Simulation summary

Q: What does HSE03+SOC give for tetragonal Pd2SrP2 [P4/mmm, no. 123]?
A: The N(E) within ~0.2 eV of EF is 0.280 states/eV per atom.